## RhAl (Pm-3m), Cr migration by the vacancy mechanism, on Al's site, paired with a vacancy of Al, rich limits set by the pure elements or spontaneous vacancies, ignoring other compounds
optB86b-vdW on r²SCAN geometries results
remark: the same calculation in r2SCAN missed its lab check; diffusion in real samples may be far faster
activation energy of diffusion with equilibrium vacancies (Rh-rich): 2.88 eV
activation energy of diffusion with equilibrium vacancies (Al-rich): 4.61 eV

## α-Ga2O3 (R-3c), As_O, best-case growth conditions for incorporation, μ_As = 0 eV and μ_O = -2.85 eV with the elemental standard states as zero
r²SCAN with HSE06 band edges results
remark: an unsure finite-size correction; not checked against measurements
formation energy with Fermi level at valence band top (charge +7): -8.76 eV

## amorphous InGaZnO4 with 6.9 OH per nm², Ta atom (in C6H18N3Ta; bonded to 3 N, and to 2 O of the surface) of the adsorbed product of the step O-H* + O-Ta(NMe2)4* → (O)2Ta(NMe2)3* + HNMe2 (earlier: Ta(NMe2)5 binds at O-H and loses NMe2 as HNMe2), coverage 0.86 per nm²
HSE06 ΔSCF on r²SCAN+rVV10 geometries results
remark: its lab check passed, but had no case like this; one small patch, and a learned potential made the glass; the surface is metastable, as it has a lower form; its calibration, in a metal, may not carry over; the product may have lower forms; less sure for a transition metal in a compound
core-level Ta 4f7/2 binding energy (from the vacuum level of the adsorbate-free surface, calibrated to one measured line): 30.37 eV

## wurtzite BeO, Ca_Be–V_Be, in the lowest-energy configuration along its migration path
HSE results
remark: a rival form or path lies close; not checked against measurements
relaxation volume (charge -2, Fermi level at the valence band top): 20.1 Å³
relaxation volume (charge -2, Fermi level at the conduction band bottom): 4.0 Å³

## the reaction Rh(MeCp)(chd)* → Rh(MeCp)* + chd* on Rh(111) precovered with 7.6 CO per nm², 1.57 nm² cell, chd: 1,3-cyclohexadiene
r²SCAN+rVV10//rev-vdW-DF2 results
remark: the same calculation in rev-vdW-DF2 missed its lab check on clean surfaces' barriers; the barrier may be too high, as the path starts above the reactants' lowest state; any barrier to entering the layer is left out; the slab's lower magnetic state isn't used
energy of the transition state relative to the gas-phase reactant: -1.36 eV

## H at an interstitial site in amorphous In-Si oxide (In:Si = 5:1 at. ratio), charge -1, hydroxyl O bonded to In at 2.08, 2.18 and 2.44 Å, next O at 2.67 Å from H
r²SCAN results
remark: a learned potential made the glass; this method's wavenumbers just missed their lab check
harmonic O-H stretch wavenumber: 3066 cm-1
O-H bond length: 0.993 Å
Bader charge of H: 0.48 e

## the reaction Ni(CH3CH(CH3)NCHCHNC(CH3)CH3)* → Ni* + CH3CH(CH3)NCHCHNC(CH3)CH3* on Al-terminated Ni2Al3(10-11)
harmonic transition-state theory on r²SCAN+rVV10//rev-vdW-DF2 results
remark: the same calculation in rev-vdW-DF2 missed its lab check on barriers
log10 of the forward rate constant in s⁻¹ (200 °C): 6.0
log10 of the forward rate constant in s⁻¹ (300 °C): 7.2
log10 of the forward rate constant in s⁻¹ (400 °C): 8.0
log10 of the backward rate constant in s⁻¹ (300 °C, per site at unit coverages): 5.5

## alpha-Al2O3 (R-3c), C_Al–La_Al, charge -2, spin 1/2, about C1 symmetry, nucleus: O with 1 C at 1.43 Å and 3 Al at 1.89 to 2.07 Å, 1.43 Å from the atom with the most spin
DD-PBE0 on HSE06 geometries results
isotropic ¹⁷O hyperfine coupling a: -13.5 MHz
axial ¹⁷O hyperfine coupling b (A∥ = a + 2b): -9.96 MHz
quadrupole coupling eQVzz/h of ¹⁷O: -6.37 MHz
net spin on the atom (in its Voronoi cell): 0.054 electrons

## gas-phase dissociative electron attachment e⁻ + Mg(OH)(dmap) → Mg(OH)⁻ + dmap, dmap: 1-dimethylamino-2-propoxo
PBE0-D3(BJ)//ωB97X-D3(BJ) results
remark: not checked against measurements
thermochemical threshold energy at 0 K: 3.45 eV

## bare GaN(10-10), etch step (*N)2(*NH)GaBr → the surface without it + GaBr(g) (GaBr leaving; once the site has reacted with 1 HBr), 0.99 nm² cell
r²SCAN+rVV10 results
remark: it's only for a move to another site; the saddle covers only part of the step; the saddle may be that of another motion; charges from the smooth valence density
Bader charge of the reacting Ga atom at the transition state: 1.47 e

## MoSi2 (I4/mmm), Y_Mo
optB86b-vdW on r²SCAN geometries results
remark: not checked against measurements; may not be converged with the cell's size
solution energy (against bulk Y and bulk Mo): 3.13 eV

## Si(100)-(2×1):Br with one Br per dimer Si atom, one impact of a neutral 75 eV Ar atom, normal incidence at 0 K, aimed 0.1 Å off the highest Si, the path missing an Br 2.1 Å above the top by 0.77 Å and a top-level Si by 0.10 Å, z measured downward from the host's highest atom, negative above it
r²SCAN molecular dynamics results
remark: the total energy wasn't well conserved; one trajectory, not a mean
kinetic energy of the slab (at 335.4 fs): 15.95 eV
kinetic energy of the slab (at 671.4 fs): 8.57 eV

## fluorinated monoclinic HfO2(-111), with 18.3 F per nm², one impact of a neutral 25 eV Ar atom, incident along the normal, on a line that passes 1.88 Å from F 1.8 Å above the top and 1.18 Å from F 1.2 Å above the top, slab at 0 K, at the moment of the greatest force on the projectile
PBEsol on r²SCAN geometries results
remark: not checked against measurements; one trajectory, not a mean
potential energy (relative to the slab at rest and the projectile far away): 7.10 eV

## MeOH adsorbed on bare anatase TiO2(001), undissociated, 0.78 molecules/nm²
rev-vdW-DF2//r²SCAN+rVV10 results
remark: the real surface's reconstruction is left out; the surface is metastable, as it has a lower form; at best metastable, as a reacted form is lower in r2SCAN+rVV10
adsorption energy (negative if bound): -0.95 eV

## tetragonal GeO2, As_Ge–F_O, charge +1, spin 1/2, about Cs symmetry, nucleus: Ge with 6 O at 1.84 to 1.93 Å, 2.84 Å from the atom with the most spin
DD-PBE0 on HSE06 geometries results
remark: this charge is never the stable one
quadrupole coupling eQVzz/h of ⁷³Ge: 20.6 MHz
net spin on the atom (in its Voronoi cell): 0.005 electrons

## oxidation of the Si–H bond in the silicon cluster model Si(SiH3)3–H by aqueous H2O2, oxidation in a single concerted step, etchant 1 M, no additional explicit water
PBE0-D3(BJ)/SMD//B3LYP-D4 results
remark: this method missed its lab check; a closed shell was kept, though an open one is lower
Gibbs energy of the transition state relative to the separated reactants (Si-O forms, H-O forms, Si-H breaks, O-O breaks and H transfer, 25 °C): 141.9 kJ/mol

## Mg-substituted wurtzite BeO (4.17% cation-site substitution), cell relaxed to zero stress, single Be46Mg2O48 SQS, all units switched together via the layered hexagonal phase
r²SCAN+rVV10 results
spontaneous polarization (half the charge switched along c): 121.6 μC/cm²
mean travel of the anions relative to the cations: 1.070 Å
effective charge of an anion over its travel: -1.98 e

## reactant complex of the gas-phase oxidative addition Ir(C2H4)Cp + N2H4 → Ir(C2H4)(NH2)2Cp, spin-zero state
ωB97X-D3(BJ) results
N-N distance (bond that the reaction breaks): 1.44 Å
N-N Mayer bond order (bond that the reaction breaks): 1.06
Ir-N distance (shorter bond that the reaction forms): 2.12 Å
Ir-N Mayer bond order (shorter bond that the reaction forms): 0.52
Ir-N distance (longer bond that the reaction forms): 3.01 Å
Ir-N Mayer bond order (longer bond that the reaction forms): 0.00

## amorphous In-Ga-Zn-O (In:Ga:Zn = 2:3:1), In atom (bonded to 6 O; to 5 O without the defect; 3.43 Å from the defect) at an O vacancy holding one H (charge +1; as H on metal; the missing O was bonded to 1 In, 2 Ga and 1 Zn; nearest metals Ga at 1.8 Å, Zn at 2.2 Å, In at 2.4 Å, Ga at 3.1 Å and Zn at 3.5 Å)
LAK on r²SCAN geometries results
remark: such values missed their lab check, which had only other elements; a learned potential made the glass; includes a lasting rearrangement of the glass
quadrupole coupling C_Q of ¹¹⁵In: 249 MHz

## an O vacancy with added H and F near the interface of monoclinic HfO2(001) on amorphous SiO2, 0.7 Å into the monoclinic HfO2 from interface 1
HISS results
remark: one site in one model; a metastable level in HSE06; the same calculation in HSE06 missed its lab check
transition level above valence band of monoclinic HfO2 (+2/+1): 5.86 eV
transition level above valence band of monoclinic HfO2 (+1/0): 2.77 eV

## amorphous ternary oxide containing gallium and zinc in a mole ratio of 1 to 1, O atom (bonded to 2 Ga and 2 Zn; 3.32 Å from the defect) at an O vacancy holding two H (charge +2; as one H on metal and a hydroxyl; the missing O was bonded to 2 Ga and 1 Zn; nearest metals Ga at 1.5 Å, Zn at 2.4 Å, Ga at 2.5 Å, Zn at 3.1 Å and Zn at 3.3 Å)
r²SCAN results
remark: such values missed their lab check; a learned potential made the glass
quadrupole coupling C_Q of ¹⁷O: 2.89 MHz
field-gradient asymmetry η: 0.54

## amorphous In-Ga-Zn-O (In:Ga:Zn = 1:4:1), O atom (bonded to 1 Ga and 3 Zn at 1.85 to 2.05 Å), quenched sample no. 4, free of defects
r²SCAN results
remark: such values missed their lab check; a learned potential made the glass; the sign means little, as η is near 1
quadrupole coupling C_Q of ¹⁷O: -2.67 MHz
field-gradient asymmetry η: 1

## wurtzite AlN, Ti_Al–Zr_Al, charge -1, spin 1/2, about Cs symmetry, nucleus: Al with 4 N at 1.85 to 1.91 Å, 4.08 Å from the atom with the most spin, mean of 2 alike
PBEsol on HSE06 geometries results
remark: the ground state is unsure; the isotropic part lacks core polarization
isotropic ²⁷Al hyperfine coupling a: -2.70 MHz
axial ²⁷Al hyperfine coupling b (A∥ = a + 2b): 1.35 MHz

## a-ZrO2 with Pt(111) top and bottom electrodes, O atom (bonded to 3 Zr at 2.15 to 2.46 Å and 1 Pt at 2.16 Å; 2.2 Å into the amorphous ZrO2 from the electrode's outer plane) in a stack
r²SCAN results
remark: one small model of the interface
Bader charge of O (ground state): -1.23 e
gain of electrons on the atom with a core hole (in the bands within about 1 eV of the Fermi level): -0.01